compound & space group & theory & result \\
\hline
Ag3Au3Al2 & P-62m & r²SCAN & resistivity times mean free path along worst axis 18.3 ×10⁻¹⁶ Ω m² \\
TiVW & P$\bar{1}$ & r²SCAN & resistivity times mean free path along worst axis 13.1 ×10⁻¹⁶ Ω m² \\
ErGa$_2$ & P6/mmm & r²SCAN & resistivity times mean free path along worst axis 18.1 ×10⁻¹⁶ Ω m² \\
AsRh$_2$SiSr & I4mm & r²SCAN & resistivity times mean free path along worst axis 19.0 ×10⁻¹⁶ Ω m² \\
Co$_5$Zn$_4$ & I4/mmm & r²SCAN & resistivity times mean free path along worst axis 11.6 ×10⁻¹⁶ Ω m²; spin polarisation of current 76 % \\
Ir$_2$Ti$_3$W & P4/mmm & r²SCAN & resistivity times mean free path along worst axis 28.5 ×10⁻¹⁶ Ω m² \\
Mg2Ni & I4/mcm & r²SCAN & resistivity times mean free path along worst axis 27.1 ×10⁻¹⁶ Ω m² \\
Ni$_3$Pt$_4$Ta & I4/mmm & r²SCAN & resistivity times mean free path along worst axis 26.2 ×10⁻¹⁶ Ω m² \\
IrOSc$_3$ & Cmcm & r²SCAN & resistivity times mean free path along worst axis 37.3 ×10⁻¹⁶ Ω m² \\
Hf4NbGa3 & I4/mcm & r²SCAN & resistivity times mean free path along worst axis 26.2 ×10⁻¹⁶ Ω m²; spin polarisation of current 8 % \\
Ba$_2$NRuZn & P4/mmm & r²SCAN+rVV10 & resistivity times mean free path along worst axis 21.4 ×10⁻¹⁶ Ω m² \\
La3YBi5 & P63/mcm & r²SCAN+rVV10 & resistivity times mean free path along worst axis 68.9 ×10⁻¹⁶ Ω m² \\
Pd3InSb8 & R-3 & r²SCAN+rVV10 & resistivity times mean free path along worst axis 19.3 ×10⁻¹⁶ Ω m² \\
AgCaYZn & P4mm & r²SCAN & resistivity times mean free path along worst axis 21.1 ×10⁻¹⁶ Ω m² \\
Mg2Ir5GeB2 & P4/mbm & r²SCAN & resistivity times mean free path along worst axis 39.7 ×10⁻¹⁶ Ω m² \\
ordered Hf$_{0.5}$Zr$_{0.5}$NiPdIn & P$\bar{4}$m2 & r²SCAN & resistivity times mean free path along worst axis 12.3 ×10⁻¹⁶ Ω m² \\
Mn$_4$Pt$_{15}$Zr & P4/mmm & r²SCAN & resistivity times mean free path along worst axis 17.3 ×10⁻¹⁶ Ω m²; spin polarisation of current 5 % \\
Ba2MgAgZn2 & Ibam & r²SCAN & resistivity times mean free path along worst axis 43.0 ×10⁻¹⁶ Ω m²; spin polarisation of current -6 % \\
C$_2$SZr$_3$ & P6$_3$/mmc & r²SCAN & resistivity times mean free path along worst axis 47.0 ×10⁻¹⁶ Ω m² \\
C$_3$Ga$_3$Y$_2$Zr$_4$ & C2/c & r²SCAN & resistivity times mean free path along worst axis 74.8 ×10⁻¹⁶ Ω m² \\
Al$_4$Au$_3$CuLa$_2$ & P$\bar{4}$m2 & r²SCAN & resistivity times mean free path along worst axis 22.9 ×10⁻¹⁶ Ω m² \\
Pt$_3$Si & P2$_1$/m & r²SCAN & resistivity times mean free path along worst axis 20.1 ×10⁻¹⁶ Ω m² \\
BMgRh$_3$ & Imm2 & r²SCAN & resistivity times mean free path along worst axis 17.2 ×10⁻¹⁶ Ω m²; spin polarisation of current 1 % \\
Y3Fe2Sn4 & P-1 & r²SCAN & resistivity times mean free path along worst axis 56.5 ×10⁻¹⁶ Ω m² \\